Relaxed structures from a DFT study of these cases:
- atomic C on the Si/Ti-terminated C54-TiSi2(131) surface; axes a < b < c, 1.4 C atoms/nm²
- subsurface interstitial C under the Si/Ti-terminated C54-TiSi2(131) surface; axes a < b < c, 1.4 C atoms/nm²
- inward diffusion of C at the Si/Ti-terminated C54-TiSi2(131) surface; axes a < b < c, 1.4 C atoms/nm²
- outward diffusion of C at the Si/Ti-terminated C54-TiSi2(131) surface; axes a < b < c, 1.4 C atoms/nm²
- the transition state for diffusion of C into the Si/Ti-terminated C54-TiSi2(131) surface; axes a < b < c, 1.4 C atoms/nm²

They can include metastable forms, forms that only their symmetry keeps from distorting, and reference structures, such as a clean host or a free molecule. Many lattices were held, and may come from another functional. Learned potentials proposed many of the starting structures, and made any amorphous part.

A slab (1 C, 40 Si and 20 Ti atoms), relaxed in rev-vdW-DF2 with the first 18 atoms held:
61
Lattice="8.3057 0 0 -4.139 8.8658 0 0 0 23.3" pbc="T T F"
Si -1.577 3.965 5.5
Si 1.216 3.954 5.54
Ti 3.972 3.96 5.52
Ti -2.25 8.393 5.52
Si 0.507 8.398 5.5
Si 3.299 8.387 5.54
Si 0.493 1.588 6.075
Si 3.285 1.577 6.115
Ti 6.042 1.582 6.095
Ti -0.18 6.015 6.095
Si 2.576 6.021 6.075
Si 5.368 6.01 6.115
Ti -0.194 3.316 7.821
Si 2.562 3.321 7.801
Si 5.355 3.31 7.841
Si -0.868 7.743 7.841
Ti 1.889 7.749 7.821
Si 4.646 7.754 7.801
Si 4.61 0.953 8.319
Si -1.601 5.397 8.302
Ti 1.863 0.947 8.374
Si 7.436 0.92 8.373
Si 1.192 5.363 8.377
Ti 3.942 5.379 8.373
Si 6.746 2.618 10.096
Si 1.182 2.685 10.134
Ti 3.931 2.653 10.089
Si 0.483 7.105 10.075
Ti -2.261 7.07 10.179
Si 3.289 7.085 10.151
Si 5.351 4.602 10.455
Si 0.478 0.317 10.659
Si 3.253 0.298 10.699
Ti 6.022 0.274 10.688
Ti -0.268 4.747 10.728
Si 2.534 4.747 10.666
C -2.262 5.368 12.075
Ti -0.164 2.04 12.433
Si 5.3 2.025 12.386
Si 2.57 2.129 12.386
Ti 1.873 6.512 12.432
Si 4.523 6.708 12.413
Si -0.792 6.674 12.462
Ti 3.998 4.189 12.921
Si 0.526 8.638 12.992
Ti -2.307 8.68 13.01
Si -1.64 3.848 13.088
Si 1.221 4.112 13.057
Si 3.209 8.631 13.149
Ti -2.31 5.877 14.452
Si 0.312 5.935 14.613
Ti 3.922 1.46 14.686
Si 1.201 1.486 14.785
Si 6.569 1.512 14.827
Si 3.335 5.887 14.751
Ti -0.262 3.536 15.247
Si 2.544 3.575 15.243
Si 5.2 3.622 15.308
Ti 1.79 7.917 15.25
Si -3.691 7.954 15.298
Si -1.005 7.987 15.289
